The (11-20) face of HfN$_{4}$TiZr$_{2}$ (space group P3m1) (thickness t = 7.7 Å) was studied in rev-vdW-DF2, where its WF equals 3.88 eV.
Within LDA, the (11-20) face of CuGeU (space group P-6m2) (thickness t = 10.2 Å) is found to have an electronic DOS in a window of about ±0.2 eV centered on the Fermi energy of 2.848 states/eV per atom, a spin polarisation near the Fermi level of 69.92 % and a maximum local spin moment of 2.048 Bohr magnetons.
Within LDA, Ir$_{5}$MoTi$_{4}$ (space group P4/mmm) (remark: doubtful: it includes the strain energy of another functional's geometry) is found to have a formation energy from the elements of -0.73 eV per atom.
The point defect $\mathrm{V_{Si}}^{×}$ (site 1 of 2) in Ge$_{7}$Si$_{4}$Sn$_{3}$ (space group R3) (supercell size: 28 atoms, reference: pure elements) was studied in BLYP, where its E$_{f}$ equals 2.18 eV.
The point defect $\mathrm{Mg_{i}}^{×}$ in InMgSc$_{2}$ (space group Pmmm) (32-atom supercell) was studied in r2SCAN+SOC, where its electronic DOS in a window of about ±0.4 eV centered on the Fermi energy equals 0.789 states/eV per atom.
stannite CdCu$_{2}$GeSe$_{4}$ was studied in HISS, where its calculated gap between the highest occupied and lowest unoccupied levels equals 1.467 eV.
Cd substituting for Au in L10 AuCu (space group P4/mmm) (1 in 16) was studied in r2SCAN+SOC, where its substitution energy equals 0.12 eV.
Tc2P3 (space group C2/m) was studied in HSE06, where its calculated E$_{gap}$ equals 0.00 eV.
Within HSE03, the (101) face of BiF$_{4}$Li (space group I4$_{1}$/a) (thickness t = 14.3 Å) is found to have a calculated E$_{gap}$ of 6.09 eV.
The (110) face of C$_{2}$N$_{3}$Zr$_{5}$ (space group I4/mmm) (thickness t = 6.9 Å) was studied in r2SCAN+rVV10, where its specific surface energy equals 1.87 J/m^2.
The point defect $\mathrm{Pd_{Si}}$ (site 2 of 4) in O$_{2}$Si (space group P1) (1 of 8 replaced) was studied in rSCAN (remark: doubtful: it includes the strain energy of another functional's geometry), where its substitution energy equals 10.82 eV.
The (110) surface of NbIr8 (space group I4/mmm) (17.4 Å film) was studied in r2SCAN+SOC (remark: doubtful: it includes the strain energy of another functional's geometry), where its specific surface energy equals 2.96 J/m^2.
Zr substituting for Y (next to 4 P) in Y4AsP2 (space group P21/m) (1 in 16) was studied in PET-MAD-S 1.6 (machine-learned potential), where its substitution energy equals 0.95 eV.
Within PBEsol+SOC, Mg$_{4}$NiO$_{5}$ (space group C2/m) is found to have a calculated largest gap near E$_{F}$ of 1.372 eV and a calculated gap between the highest occupied and lowest unoccupied levels of 1.372 eV.
AsIn$_{4}$P$_{2}$Sb (space group Pmm2) was studied in vdW-DF3-opt1, where its calculated gap between the highest occupied and lowest unoccupied levels equals 0.000 eV.
Within EV93, V substituting for Hf in Hf2MoO6 (space group C2/m) (25% V) (remark: doubtful: the moment doesn't fit the electron count, so bands are partly filled on this k-mesh) is found to have a net spin magnetization integrated over the cell of 3.541 Bohr magnetons and a maximum local spin moment of 1.448 Bohr magnetons.